First-principles data

Compound & Symmetry & Theory & Total magnetic moment per atom [μB per atom] \\
\hline
orthorhombic Sn$_3$Y$_2$La$_2$Si & Amm2, orthorhombic & DFT-r2SCAN & 0.00 \\
monoclinic Nb$_5$Se$_2$S$_2$ & C2/m, monoclinic & DFT-r2SCAN & 0.00 \\